{"compound": "Mg3In2O6", "space_group": "R3m", "method": "DFT-PBEsol", "Voigt–Reuss–Hill shear modulus [GPa]": 47.11, "E_Hill [GPa]": 126.0, "single-crystal elastic constant C11 [GPa]": 207.8, "single-crystal elastic constant C12 [GPa]": 130.4, "single-crystal elastic constant C13 [GPa]": 78.74}
{"compound": "Ir3Pd5", "space_group": "No. 123", "method": "SevenNet-l3i5 (machine-learned potential)", "Voigt–Reuss–Hill shear modulus [GPa]": 68.81, "E_Hill [GPa]": 186.9, "single-crystal elastic constant C11 [GPa]": 352.4, "single-crystal elastic constant C12 [GPa]": 137.0, "single-crystal elastic constant C13 [GPa]": 180.3, "single-crystal elastic constant C33 [GPa]": 277.3}
{"compound": "Ta7Mo", "space_group": "No. 47", "method": "MACE-MPA-0 (machine-learned potential)", "Voigt–Reuss–Hill shear modulus [GPa]": 45.12, "E_Hill [GPa]": 126.6, "ν_VRH": 0.403, "longitudinal acoustic velocity (polycrystalline average) [km/s]": 4.187, "speed of sound (shear waves, polycrystal) [km/s]": 1.689, "θD^el [K]": 217.8}
{"compound": "RbIn3I4", "space_group": "No. 65", "method": "DFT-PBEsol", "Voigt–Reuss–Hill shear modulus [GPa]": 6.22, "E_Hill [GPa]": 16.54, "ν_VRH": 0.329, "longitudinal acoustic velocity (polycrystalline average) [km/s]": 2.288, "speed of sound (shear waves, polycrystal) [km/s]": 1.156}
{"compound": "Ta2MnRu", "space_group": "No. 123", "method": "PET-OMat-S (machine-learned potential)", "Voigt–Reuss–Hill shear modulus [GPa]": 76.19, "E_Hill [GPa]": 207.0, "single-crystal elastic constant C11 [GPa]": 346.2, "single-crystal elastic constant C12 [GPa]": 175.6, "single-crystal elastic constant C13 [GPa]": 204.3, "single-crystal elastic constant C33 [GPa]": 329.6}
{"compound": "TlCrF6", "space_group": "No. 148", "method": "DFT-PBEsol", "Voigt–Reuss–Hill shear modulus [GPa]": 21.89, "E_Hill [GPa]": 52.19, "single-crystal elastic constant C11 [GPa]": 49.95, "single-crystal elastic constant C12 [GPa]": 0.44, "single-crystal elastic constant C13 [GPa]": 27.56, "single-crystal elastic constant C33 [GPa]": 71.61}
{"compound": "Sr2LuFeO6", "space_group": "No. 225", "method": "MACE-MPA-0+D3(BJ) (machine-learned potential)", "Voigt–Reuss–Hill shear modulus [GPa]": 67.80, "E_Hill [GPa]": 172.8, "single-crystal elastic constant C11 [GPa]": 230.6, "single-crystal elastic constant C12 [GPa]": 76.31, "single-crystal elastic constant C44 [GPa]": 62.19, "ν_VRH": 0.275}
{"compound": "Pb3Se4", "space_group": "No. 12", "method": "PET-OMAD-S (machine-learned potential)", "Voigt–Reuss–Hill shear modulus [GPa]": 10.52, "E_Hill [GPa]": 28.22, "ν_VRH": 0.341, "longitudinal acoustic velocity (polycrystalline average) [km/s]": 2.408, "speed of sound (shear waves, polycrystal) [km/s]": 1.183, "θD^el [K]": 127.9}
{"compound": "BiSbSe2Te", "space_group": "No. 156", "system": "with the lattice vectors of InSbSe2Te", "method": "r2SCAN+D3(BJ)", "Voigt–Reuss–Hill shear modulus [GPa]": 22.83, "E_Hill [GPa]": 60.20, "single-crystal elastic constant C11 [GPa]": 93.07, "single-crystal elastic constant C12 [GPa]": 40.25, "single-crystal elastic constant C13 [GPa]": 38.29}
{"compound": "Ga5N2PAs2", "space_group": "No. 160", "method": "MACE-MPA-0 (machine-learned potential)", "Voigt–Reuss–Hill shear modulus [GPa]": 35.21, "E_Hill [GPa]": 92.60, "single-crystal elastic constant C11 [GPa]": 122.6, "single-crystal elastic constant C12 [GPa]": 57.04, "single-crystal elastic constant C13 [GPa]": 55.86, "single-crystal elastic constant C33 [GPa]": 177.4}
{"compound": "Rb2Ag2HfSe4", "space_group": "No. 21", "system": "with the lattice vectors of Rb2Ag2HfS4", "method": "MACE-MPA-0 (machine-learned potential)", "Voigt–Reuss–Hill shear modulus [GPa]": 11.22, "E_Hill [GPa]": 29.26, "ν_VRH": 0.304, "longitudinal acoustic velocity (polycrystalline average) [km/s]": 2.667, "speed of sound (shear waves, polycrystal) [km/s]": 1.415, "θD^el [K]": 153.2}
{"compound": "Nb8Fe", "space_group": "Fmmm", "method": "MACE-MPA-0 (machine-learned potential)", "Voigt–Reuss–Hill shear modulus [GPa]": 31.01, "E_Hill [GPa]": 87.99, "ν_VRH": 0.419, "longitudinal acoustic velocity (polycrystalline average) [km/s]": 5.130, "speed of sound (shear waves, polycrystal) [km/s]": 1.917, "θD^el [K]": 249.6}